DFT results

BaSb2O6 (space group P-31m), (0001) surface / r2SCAN+rVV10 (remark: about 2.8 eV more on a face of like energy) / electron affinity (semilocal DFT): 1.08 eV / ionization potential (semilocal DFT): 4.87 eV
(100)-oriented ordered Mg0.75Zn0.25O surface (space group Pm-3m, cubic) / DFT-r2SCAN (remark: from the mean of two faces 0.3 eV apart) / electron affinity (semilocal DFT): 1.50 eV / ionization potential (semilocal DFT): 4.55 eV
(001)-oriented CsPO3 surface (space group P21/c, monoclinic) / r2SCAN+rVV10 (remark: about 0.5 eV less on a face of like energy) / electron affinity (semilocal DFT): 0.13 eV / ionization potential (semilocal DFT): 6.28 eV
LiAsO3 (space group C2/c), (100) surface / r2SCAN+rVV10 (remark: about 2.0 eV more on a face of like energy) / electron affinity (semilocal DFT): 2.43 eV / ionization potential (semilocal DFT): 6.45 eV
CdGeN2 (space group Pna21), (100) surface / DFT-r2SCAN / electron affinity (semilocal DFT): 4.49 eV / ionization potential (semilocal DFT): 5.92 eV
(11-20)-oriented AlSiCN surface (space group P3m1, trigonal) / DFT-r2SCAN / electron affinity (semilocal DFT): 1.89 eV / ionization potential (semilocal DFT): 5.78 eV
(001)-oriented Li2HgSiO4 surface (space group I-42m, tetragonal) / r2SCAN+rVV10 / electron affinity (semilocal DFT): 2.83 eV / ionization potential (semilocal DFT): 4.50 eV
(110)-oriented In2GeS surface (space group I-42d, tetragonal) / r2SCAN+rVV10 / electron affinity (semilocal DFT): 4.70 eV / ionization potential (semilocal DFT): 5.10 eV
(11-1)-oriented ordered CuGaTe0.5Se1.5 surface (space group C2, monoclinic) / r2SCAN+rVV10 / electron affinity (semilocal DFT): 4.39 eV / ionization potential (semilocal DFT): 5.00 eV
(112)-oriented post-perovskite MgSiO3 surface / r2SCAN+rVV10 / electron affinity (semilocal DFT): 1.61 eV / ionization potential (semilocal DFT): 7.70 eV
(010)-oriented monoclinic InTaO4 surface / DFT-r2SCAN / electron affinity (semilocal DFT): 2.94 eV / ionization potential (semilocal DFT): 7.21 eV
(010)-oriented β-Li3VO4 surface / r2SCAN+rVV10 / electron affinity (semilocal DFT): 2.27 eV / ionization potential (semilocal DFT): 6.71 eV